Computed values

r2SCAN+rVV10 run on ordered Sn₀.₅Si₀.₅S₂ (C2/m, monoclinic) finished: formation energy from the elements = -0.59 eV/atom